Computed values

Crystal	Symmetry	Functional	Formation energy [eV/atom]	experiment
AlB2-type VB$_{2}$	-	r2SCAN+D4	-0.82	formation enthalpy = -203.8 kJ/mol (hexagonal, 298 K)
WCl$_{6}$	R-3	PBE+D3	-1.00	formation enthalpy = -593.71 kJ/mol (α, single crystal, 298.15 K, solution calorimetry)